First-principles data

r2SCAN+rVV10 predicts that Bi4As2Se3 [P-3m1] has a volume of 28.7 Å³ per atom.
HSE06 gives Sr4BiNbV6O22 [P1] a theoretical band gap of 1.10 eV.
r2SCAN predicts that the (101) surface of AgInSeS [I212121] has a surface energy of 0.38 J/m².
r2SCAN+rVV10 predicts that La3MgO [Pm-3m] has a volume of 26.5 Å³ per atom.
r2SCAN predicts that the (100) face of Ga2SiSe [I-42d] has a surface energy of 0.78 J/m².
PBEsol gives the (110) face of CuCrO4 [Cmcm] a surface energy of 0.47 J/m².
G0W0@r2SCAN (with r2SCAN's spin-orbit coupling added) predicts that Ba8Sb4H2O [I4/mmm] has a theoretical least direct gap by G0W0 with spin-orbit coupling of 1.31 eV and a theoretical excess of the least direct gap over the band gap by G0W0 with spin-orbit coupling of 0.00 eV.
PBEsol predicts that ZrTi5C3 [C2/m] has a formation energy of -0.64 eV per atom.
r2SCAN gives the (0001) surface of In3Te2 [R-3m] a work function of 4.22 eV.
r2SCAN predicts that TmMgGa [P-62m] has a density of 6.74 g/cm³, an energy above competing phases of -38 meV/atom and a states at Fermi level of 0.11 per eV per atom.
r2SCANh gives Cu2NiSiO5 [C2/m] a net magnetic moment of 0.00 μB per atom.
r2SCAN predicts that the (103) face of Sc3AsS2 [Immm] has a surface energy of 0.65 J/m².